DFT results

orthorhombic Zr3Pt3Al2Ga (Amm2)
functional: PET-OMAD-S (machine-learned potential)
remark: doubtful: the cell and its end members may not have kept one structure
enthalpy of mixing ΔH_mix from the P-62m end members ZrPtGa and ZrPtAl: -2.646 meV atom⁻¹